Computed values

RbBa2P5O15 (Pc)
functional: HSE06 hybrid DFT
theoretical minimum direct energy gap: 7.26 eV
theoretical SOC-corrected band gap: 7.22 eV

beta-silicon nitride
functional: r2SCAN, without spin-orbit coupling, over all directions
conduction-band effective mass: 0.51 m_e
expt.: Si3N4 (amorphous): electron mass = 0.5 m_e (film, approximate value)

tetragonal germanium(IV) sulfide (I-42d, no. 122)
functional: PBEsol, for one domain at 0 K
magnitude of d33 along [001]: 0.0 pC/N

Ta2Co3Si(10-13) (P6_3/mmc, no. 194)
functional: r2SCAN meta-GGA
E_surf: 2.85 J m-2

NdNiPt2Si (P4mm, no. 99)
functional: r2SCAN with the coupling to phonons
Sommerfeld constant γ from r2SCAN: 8.01 mJ/(mol K²)

Al(SO4)F (P-1, no. 2)
functional: r2SCAN+rVV10
V/N: 10.7 Å³ per atom

TmCr4Al8 (I4/mmm, no. 139)
functional: r2SCAN, from the optical spectrum
plasma frequency of the conduction electrons: 2.19 eV

YCuSb2 (P4/nmm, no. 129)
functional: r2SCAN+rVV10
modulus of elasticity in shear: 31 GPa
elastic modulus (E): 82 GPa